Computed values

[TASK] N on As's site with added H near the interface of Al2O3 on As-terminated In0.5Ga0.5As(001), 3.8 Å into the In0.5Ga0.5As from interface 1, the upper As-terminated (001) face of In0.5Ga0.5As against Al2O3 (remark: one site in one model; shallow levels aren't counted; includes a wider rearrangement of the stack): stable charge state q at E_F = E_V (In₀.₅Ga₀.₅As) = 1 e, stable charge state for the Fermi level at the In₀.₅Ga₀.₅As conduction band minimum = -1 e
[DFT-r2SCAN] a-In-Ga-O (cation ratio In:Ga = 2:1), O atom (bonded to 4 In; to 3 In without the defect; 3.92 Å from the defect) at an O vacancy (charge +2; the missing O was bonded to 3 In and 1 Ga; nearest metals Ga at 1.8 Å, In at 2.1 Å, In at 2.1 Å, In at 2.6 Å and Ga at 3.8 Å) (remark: such values missed their lab check; a learned potential made the glass; includes a lasting rearrangement of the glass): oxygen-17 quadrupolar coupling C_Q = 3.00 MHz, EFG asymmetry parameter η = 0.87
[HSE06-D3(BJ)//r2SCAN+rVV10] β-Si3N4(0001) with 6.0 NH2 and 6.0 NH per nm², etch step (*N)2(*NH)SiCl + HCl(g) → (*N)(*NH)SiCl2 + *NH (HCl breaking the Si-N back bond (to *N)), 1.50 nm² cell (remark: not checked against measurements; a proton is already shared or passed in the adsorbed state): energy change on adsorption of the intact reactant (negative if bound) = -1.15 eV
[r2SCAN+rVV10] α-cristobalite SiO₂(101) surface with 4.9 single silanol groups per nm², band of the O-H stretch of weakly hydrogen-bonded OH bonded to Si (the higher in wavenumber of 2 such; 2 modes per cell) at the reacting site before the step O-H* + HfCp(NMe2)3 → O-Hf(NMe2)3* + CpH, 1.6 nm² supercell (remark: such values missed their lab check in r2SCAN+rVV10): intensity-weighted band centre (harmonic) = 3773 1/cm, harmonic frequency ω of the deuterated analog (D for H) = 2747 1/cm
[r2SCAN on HSE06 geometries] beta-gallium oxide, Ti substitutional on Ga neighboring a Zn substitutional on Ga, charge +1, spin 1/2, on the Ga site with 4 O at a mean 1.84 Å and the Ga site with 6 O at a mean 2.00 Å, about C1 symmetry, nucleus: Ga with 4 O at 1.82 to 1.87 Å, 3.24 Å from the atom with the most spin: spin density integrated over the atom's Voronoi cell = -0.003 electrons
[DFT-r2SCAN] cubic molybdenum (Mo) (space group Im3̄m), N_i–S_Mo defect pair, 108-site supercell, pair distance 2.40 Å, no shared host neighbors, N coordinated to 5 Mo (remark: not checked against measurements; the interaction reaches far, so further shells and periodic images may matter): E_b (positive if bound) = 1.082 eV
[r2SCAN + Kubo-Greenwood on PBEsol geometries] hexagonal vanadium disilicide (VSi₂) (space group P6₂22), disorder due to antisite defects, Bragg–Williams S = 0.50 (1 perfect order, 0 complete disorder), ferromagnetic initial moments, no thermal vibrations, orientationally averaged (remark: not checked against measurements; the host has few or slow carriers, so it may be off severalfold; the lattice partly rebuilt itself on relaxing; a cell changed shape, which a film might not allow; this functional tends to overestimate metals' moments): spin-up residual resistivity (spin parallel to the initial moments) = 420 μΩ-cm, residual electrical resistivity of the down-spin subband alone (initial moments taken as spin up) = 410 μΩ-cm
[rev-vdW-DF2] CH₂CHNCCH₂(ads) → CH₂CNCCH₂(ads) + H(ads) on CoSi₂(110) with mixed Co/Si termination (remark: this method missed its lab check): transition-state energy referenced to the vapor-phase reactant = -2.18 eV
[r2SCAN+rVV10//rev-vdW-DF2] PtO(CH₂CHCH₂)* → PtO* + CH₂CHCH₂* on Pt(111) (remark: this method puts whole depositions too far uphill): reaction energy with each species adsorbed separately = -0.07 eV
[DD-r2SCAN] alpha-Al2O3 (space group R-3c), Y on Al's site next to a vacancy of O, in its lowest form at each charge (remark: the supercell may bias an open shell's anisotropy; not checked against measurements): lowest eigenvalue of the elastic dipole tensor in charge state +1, with the Fermi level at the VBM (positive for lattice expansion) = 12.8 eV, middle principal elastic dipole moment at charge +1, Fermi level at VBM (sign convention: positive expands the crystal) = 16.5 eV, maximum principal elastic dipole, charge +1, E_F − E_VBM = 0 (positive for expansion) = 19.4 eV
[DFT-r2SCAN] hexagonal vanadium aluminum carbide (V₂AlC) (space group P6₃/mmc), MAX phase, tensile loading along [0001] under uniaxial-stress conditions: true stress in tension at 1% strain = 2.93 GPa, true stress in tension at 2.5% strain = 7.27 GPa, true stress in tension at 5% strain = 14.1 GPa, true stress in tension at 7.5% strain = 20.3 GPa, true stress in tension at 10% strain = 25.4 GPa, true stress in tension at 12.5% strain = 29.4 GPa
[PBEsol at r2SCAN's lattice] diamond cubic silicon (space group Fd3̄m), substitutional S dopant neighboring F in an interstitial position, net charge 0, C1 with pseudo-Cs symmetry: F–Si bond length at the defect (64-site supercell, single k-point) = 1.648 Å, S–Si separation averaged over 3 neighbours of the defect's sulfur atom (64-site supercell, single-k-point sampling) = 2.313 Å
[harmonic transition-state theory on r2SCAN+rVV10//rev-vdW-DF2] reaction CO* → C* + O* on Al-terminated RuAl(100) precovered with 11.2 CO per nm², 1.07 nm² surface supercell (remark: the same calculation in rev-vdW-DF2 missed its lab check on clean surfaces' barriers; an adsorbed state may be short-lived; the layer rearranges into a higher form than its reference, and a lower one may exist; the surface itself rearranges): log10 of the backward rate constant in site⁻¹ s⁻¹ at 300 °C and unit coverages = -1.2
[rev-vdW-DF2] amorphous InGaZnO₄ with 6.9 OH/nm², band of the O-H stretch of OH bonded to Ga and Si (one mode per cell) at the reacting site after the step O-SiH2(NHtBu)* + H2O → O-SiH2(OH)* + tBuNH2 (earlier: SiH2(NHtBu)2 binds at O-H and loses NHtBu as tBuNH2), 1.2 nm² supercell (remark: such values missed their lab check in r2SCAN+rVV10; one small patch, and a learned potential made the glass; the product may have lower forms): harmonic wavenumber = 3561 1/cm
[harmonic transition-state theory on r2SCAN+rVV10//rev-vdW-DF2] TaSi₂(101̄2) surface reaction SiH₃N(CH₃)₂* → SiH₂N(CH₃)₂* + H* (Si-terminated slab, 11.8 at./nm² of preadsorbed Si), 1.53 nm² surface supercell (remark: the same calculation in rev-vdW-DF2 missed its lab check on clean surfaces' barriers; the saddle has no imaginary mode on a rigid slab; may be too fast, as any rise to the separated fragments isn't counted): log10(k_f/s⁻¹) at 200 °C = 6.2, log10(k_f/s⁻¹) at 300 °C = 7.2, log10(k_f/s⁻¹) at 400 °C = 7.8, log10 of the fraction of gas-phase collisions with the surface that lead to reaction at 300 °C = -0.7
[DFT-r2SCAN] sphalerite zinc selenide, Al substitutional on Zn neighboring a N substitutional on Se, charge 0, C3v symmetry, local vibrational mode: the highest of 4, shared by the defect's Al and N: harmonic wavenumber = 683 1/cm, harmonic mode frequency ω (64-site supercell, Brillouin zone sampled at one point) = 685 1/cm, harmonic vibrational frequency with the defect's ¹⁴N replaced by ¹⁵N = 666 1/cm
[harmonic transition-state theory on RPBE//rev-vdW-DF2] splitting of chemisorbed AlH₂Cl into adsorbed AlHCl and a hydrogen adatom on Al-terminated NiAl(100): log10(k_f/s⁻¹) at 200 °C = 9.9, log10(k_f/s⁻¹) at 300 °C = 10.5, log10(k_f/s⁻¹) at 400 °C = 10.9, log10 of the backward rate constant in site⁻¹ s⁻¹ at 300 °C and unit coverages = 8.1, log10 of the fraction of gas-phase collisions with the surface that lead to reaction at 300 °C = 0.0
[TASK] interstitial C near the interface of SiO2 on 4H-SiC(1-100), 1.2 Å into the amorphous SiO2 from interface 2, bonded to 1 C + 3 Si at charge +2, bonded to 4 Si at charge -2 (remark: one site in one model; includes a wider rearrangement of the stack; the defect moves or rebonds away from this site; the same calculation in HSE06 missed its lab check): -1/-2 CTL referenced to the 4H-SiC VBM = 2.85 eV
[LAK on r2SCAN geometries] a-In-Zn-O (cation ratio In:Zn = 1:5), O atom (bonded to 2 In and 2 Zn at 2.07 to 2.40 Å), non-defective cell, melt-quench realization 5 (remark: such values missed their lab check; a learned potential made the glass): oxygen-17 quadrupolar coupling C_Q = 4.02 MHz
[PBEsol ΔSCF on r2SCAN+rVV10 geometries] clean (1̄11) face of HfO₂ in the monoclinic phase, C atom (in C2H6N; bonded to 3 H and N; one of 2 alike) of the adsorbed product of the step Ta(NMe2)5 → Ta(NMe2)4* + NMe2*, adsorbed at an areal density of 0.76/nm² (remark: not checked against measurements; the product may have lower forms): core-level C 1s binding-energy shift relative to C bonded to 3 H and N in gaseous Ta(NMe2)5 = -0.56 eV
[DFT (LDA)] Na-doped KTaO₃ perovskite (1 Na replacing K per 8 f.u.), fully optimized at 0 GPa (remark: not checked against measurements): E − 0.875 E(perovskite KTaO₃) − 0.125 E(perovskite NaTaO₃) = 20.9 meV per formula unit
[r2SCAN ΔSCF on HSE06 geometries] all-amorphous HfO₂-on-InGaZnO₄ stack, Hf atom (bonded to 6 O at 2.00 to 2.20 Å; 2.5 Å from the defect's centre; 4.9 Å into the amorphous HfO2 from the interface) at an O vacancy (charge +2; 3.3 Å into the amorphous HfO2 from the interface) in a stack (remark: atoms' shifts narrowly missed their lab check; one small model of the interface; the frozen core made Hf's shifts 21% too large in test molecules): E_B − ⟨E_B⟩ for Hf 4f (average taken inside the amorphous HfO₂ without the defect) = 0.33 eV
[DFT-r2SCAN] cubic rhodium (Rh) (space group Fm3̄m), Ti_Rh + H_i defect complex, separated by 4.27 Å, 1 host atom adjacent to both, 6 Rh around H, 108-site supercell: excess relaxation volume of the pair over the two separated defects combined = -0.1 Å^3, maximum host-atom displacement = 0.06 Å, Ti Bader charge = 1.53 e, d_min(Ti-Rh) = 2.66 Å, off-centre shift of titanium relative to its lattice site = 0.01 Å, H Bader charge = -0.08 e
[RPBE at r2SCAN's lattice] wurtzite GaN (space group P63mc), B on Ga's site next to Ca on Ga's site, charge 0, Cs symmetry, local vibrational mode: the highest of 9, mainly a stretch of N-B: harmonic wavenumber = 1102 1/cm
[rev-vdW-DF2] clean cobalt (0001) surface, ordered monolayer of the carboxylic acid C7H5F9O2 (R-COOH → RCOO* + ½ H2, R = 1H,1H,2H,2H-perfluorohexyl), packing density 2.72 molecules/nm², 1 per supercell (remark: this kind of calculation missed its lab check): monolayer thickness (top atom of the uncoated surface to top atom of the molecules, excluding H) = 9.0 Å
[r2SCAN+rVV10] MgF₂ (110), ligand transfer F* + AlCl(CH3)2 → CH3* + AlFCl(CH3), which hands CH3 to a top Mg atom (originally bonded to 5 F), surface unit cell of 1.58 nm² (remark: the saddle may be that of another motion): zero-point energy correction to the activation barrier, relative to the adsorbed state = -0.05 eV, ZPE correction to the transition-state energy (vs. separated reactants) = 0.01 eV
[ωB97M-V/SMD//B3LYP-D4] first transition state for cleavage of the Si-N bond in the silicon nitride cluster model Si(OH)₃-NHSiH₃ by aqueous HF₂⁻, 6 further explicit waters, etchant at 1 mol/L, associative path; at this point: Si-F forms: Si-N Wiberg bond order (bond to the leaving group) = 0.51, partial charge on the central Si from IAO population analysis = 1.88 e, IAO partial charge of the leaving nitrogen atom = -0.96 e, Wiberg bond order of the Si–F bond being formed = 0.16
[r2SCAN on r2SCAN+rVV10 geometries] zinc-blende ZnS(110), with one H2S for each top Zn, a third of them split into SH and H, surface S atom (bonded to H and Zn, and to Mo of the adsorbate; accepting an H bond from S, donating an H bond to S; 0.1 Å below the adsorbate-free surface's top heavy atom) beside intact adsorbed MoO2Cl2, coverage 0.82 per nm² (remark: the surface is metastable, as it has a lower form): Bader atomic charge q(S) in the electronic ground state = -0.43 e, final-state partial charge on S from Bader analysis, including the charge of the core hole = -0.34 e
[binary-encounter-Bethe (BEB) theory on G0W0 levels//ωB97X-D3(BJ)] gaseous SiH3(tBu), name: (tert-butyl)silane (remark: this method missed its lab check): peak electron-impact total ionization cross section (TICS) = 16.3 Å²
[DFT-PBEsol] bare Ru(0001), band of the symmetric C-H stretch of CH3 bonded to Al (one mode per cell) at the reacting site before the step AlMe2* → AlMe* + Me* (earlier: AlMe3 monomer dissociates at its bond to Me), 1.0 nm² cell (remark: one Me had left the Al atom beforehand, which the equation doesn't show; other bonds also changed, which the equation doesn't show): average length of the bonds undergoing the stretching vibration = 1.103 Å
[r2SCAN on r2SCAN+rVV10 geometries] amorphous phase of GeSe₂, reaction Ge-Se + HBr → Ge-Br + H-Se of one molecule with one Ge-Se bond, at one 2.51 Å bond picked as typical, with the attacked Ge bonded to 3 Se and 1 Ge, and the leaving Se to 3 Ge at angles of 105° and 111° to the bond (remark: not checked against measurements; a learned potential made the glass): energy of the molecular precursor state relative to the gas-phase molecule plus the empty glass = -0.23 eV
[r2SCAN with a full core hole] a-Ga-Zn-O (cation ratio Ga:Zn = 1:5), O atom (neighbours Zn at 1.89 Å (which has 4 O), Zn at 1.97 Å (4 O), Zn at 2.01 Å (4 O), Zn at 2.06 Å (5 O)), non-defective cell, melt-quench realization 1, spectrum broadened by 1 eV, photon energies calibrated using the experimental ZnO peak (remark: not checked against measurements; a learned potential made the glass): oxygen K-edge photoabsorption cross section at peak 1 of 3 = 0.97 Mb, oxygen K-edge photoabsorption cross section at peak 2 of 3 = 1.06 Mb, O K-edge XANES peak cross-section (peak 3 of 3) = 0.43 Mb